Simulation summary

Task: estimate the PBEsol result for ZrTi5Ga2N2 (space group Amm2).
Answer: elastic Debye temperature 586.9 K

Task: estimate the r2SCAN result for post-perovskite calcium tin oxide (uniaxially strained by -1% along [100]).
Answer: lowest optical phonon at the zone centre (negative if imaginary) 90.97 cm⁻¹, mean electronic relative permittivity 3.899 and long-wavelength refractive index (mean over directions) 1.975

Q: What does PBEsol give for MnOsAl (space group P4/nmm, tetragonal)?
A: The volume is 12.4 Å³ per atom.

Q: What does LDA give for FeCoTe2 (space group P-3m1, trigonal)?
A: The density of states within about 0.4 eV of the Fermi level is 1.077 states/eV per atom and the highest zone-centre vibration of the computed cell is 236.5 cm⁻¹.

Task: estimate the PBEsol result for Pb2CdSnS4 (space group Pmm2, orthorhombic).
Answer: formation energy -0.52 eV per atom

Task: estimate the r2SCAN result for LaCuS2 (space group Pmma, orthorhombic) (remark: without LO-TO splitting).
Answer: highest zone-center phonon frequency 394 cm⁻¹

Task: estimate the PBEsol result for Ti2IrPtGe2 (space group P-4m2, tetragonal).
Answer: volume 17.2 Å³ per atom

Task: estimate the HSE06 result for Cs2CoS2F (space group P-3m1, trigonal) (+2.25% axial strain along [0001] at fixed cross-section).
Answer: calculated smallest direct gap 2.250 eV, energy relative to the unstrained cell 3.558 meV/atom and uniaxial stress, positive in tension 2.258 GPa